Compound; Method; AFM transition temperature T_N (as used in spin dynamics) [K]; Maximum spin-wave frequency at 300 K [THz]; Spectral width of the highest-frequency magnon peak at 300 K [THz]
LiNbO3-type FeInO₃; UppASD on a fit to orders in HSE06; 563; 12.2; 1.2